| Compound | Symmetry | Case | Theory | Result | experiment |
|---|---|---|---|---|---|
| ZnAl2Se4 | P-42m, tetragonal | - | DFT (PBEsol) | calculated smallest valence-to-conduction band gap at the same k-point 2.096 eV | ZnAl2Se4 (I-4): band gap = 3.5 eV (single crystal, 298 K) |
| 2H-TaS2 | P63/mmc | +1.5% uniaxial strain along [1-100] | HSEsol+SOC | calculated band gap 0.0 eV | - |
| TiIrCoGe | I-4m2 | - | DFT (PBEsol) | K0 235 GPa | - |
| BeZnSi2As4 | I-42m, tetragonal | - | HSE06 hybrid DFT | calculated smallest valence-to-conduction band gap at the same k-point 1.356 eV; hole effective mass mh* harmonically averaged over directions 0.221 m₀ | - |